At the vdW-DF-C09 level, ZrNiSi (001) (space group I4/mmm) (film 12.9 angstroms in thickness) shows a work function of 2.50 eV.
At the r2SCAN level, SrHfPd₂ (110) (space group P4/mmm) (film 4.8 angstroms in thickness) shows a density of states within about 0.2 eV of the Fermi level of 0.665 states/eV per atom.
At the SevenNet-l3i5+D3(BJ) (machine-learned potential) level, Al substituting for In (site 6 of 6) in In6GaAs7 (space group Cm) (1 in 18) shows a substitution energy of -0.59 eV.
At the r2SCAN level, Pt₃Ni₄ (space group R3m) shows a density of states within about 0.2 eV of the Fermi level of 0.753 states/eV per atom, a spin polarisation near the Fermi level of -54.22 % and a largest spin moment on one atom of 1.081 μB.
At the HSE06+D3(BJ) level, NbW2S3TeSe2 (space group Cm) (remark: doubtful: it includes the strain energy of another functional's geometry) shows a formation energy of -0.81 eV/atom.
According to SCAN+rVV10, ZrTiN₂ (001) (space group I4₁/amd) (film 10.9 angstroms in thickness) has a work function of 2.37 eV.
At the PBEsol level, a Ca_Mg center in MgRuIrGe (space group F-43m) (site fraction 1/8) shows a density of states within about 0.4 eV of the Fermi level of 0.488 states/eV per atom.
According to r2SCAN, a V_Te⁰ center (site 2 of 2) in Y₈PtGe₃Te₄ (space group R-3m) (32-atom supercell) has a density of states within about 0.4 eV of the Fermi level of 0.476 states/eV per atom.
At the TM level, V substituting for Ta in TaWS4 (space group Pmmn) (1 in 4) (remark: doubtful: it includes the strain energy of another functional's geometry) shows a substitution energy of 0.58 eV.
At the MACE-MPA-0 (machine-learned potential) level, Cd substituting for Sb in RbLi2SbBr6 (space group R-3) (1 in 4) shows a substitution energy of -0.26 eV.
According to rVV10, a V_Ga⁰ center (site 3 of 8) in Ga₈TeSe₅S₂ (space group P1) (32-atom supercell) (remark: doubtful) has a net spin moment of the cell of 0.306 μB and a largest spin moment on one atom of 0.040 μB.
According to r²SCAN+SOC, a V_Hf⁰ center (next to 1 C and 5 N) in Hf₅CN₄ (space group I4/mmm) (50-atom supercell, referenced to the pure elements) (remark: doubtful: it includes the strain energy of another functional's geometry) has a formation energy of 2.43 eV.
At the HSE06+D3(BJ) level, Bi substituting for Se (site 1 of 2) in PtSSe (space group C2/m) (1 in 8) shows a computed gap between filled and empty levels of 0.000 eV.
According to r²SCAN+rVV10, a Lu_Sr center (site 2 of 2) in α-SrSiO₃ (site fraction 1/6) has a substitution energy of 2.19 eV.
At the r2SCAN level, a Cuᵢ⁰ center in YCu₃P₂ (space group P-1) (24-atom supercell) (remark: doubtful: this method may have relaxed the cell to another structure than the given one) shows a density of states within about 0.4 eV of the Fermi level of 0.181 states/eV per atom.
According to HSE06, Bi₂SeO₆ (110) (space group Ccce) (film 5.3 angstroms in thickness) has an electron affinity of 2.77 eV.
At the HSE06 level, a (10-10)-oriented film of MgPd₃Cu₂ (≈7-Å-thick layer, film plane {211} in the underlying cubic frame, outermost Cu exchanged for Ni) (remark: doubtful) shows a spin polarisation near the Fermi level of -9.00 %.
At the PBEsol level, a Ga_Si center in orthorhombic PtSi (x_Ga = 6.25%) shows a density of states within about 0.4 eV of the Fermi level of 0.229 states/eV per atom.
According to HISS, CaZnO₂ (10-10) (space group P3₁21) (film 6.3 angstroms in thickness) has an ionization potential of 6.17 eV.
According to r2SCAN, YGaF₆ (space group Fm-3m) has a formation energy of -3.66 eV/atom.
At the r²SCAN+rVV10 level, a neutral As vacancy in H2MnAsO5 (space group C2/c) (36-atom cell, from the pure elements) (remark: not the ground state) shows a formation energy of 9.56 eV.
According to EAM (force field), MgTi2Pt2 (space group P4/mbm) (remark: doubtful: it relaxed to a cell whose proportions differ from the given one's by over 8%) has a shear modulus (Hill average) of 34.35 GPa, a Young's modulus (Hill average) of 94.12 GPa, an elastic constant C11 of 153.1 GPa, an elastic constant C12 of 102.1 GPa, an elastic constant C13 of 98.55 GPa and an elastic constant C33 of 183.4 GPa.
At the r2SCAN level, Ge substituting for Sb in Y2Sb (space group I4/mmm) (1 in 10) shows a lattice constant a of 4.440 Å, a lattice constant c of 16.93 Å, a mean distance from the doped site to its 9 nearest neighbours of 3.115 Å and a change in volume per atom of -0.815 %.
At the r2SCAN level, a Cr_Sn center in NaCl-type SnTe (site fraction 1/16) shows a net spin moment of the cell of 4 μB and a largest spin moment on one atom of 4.083 μB.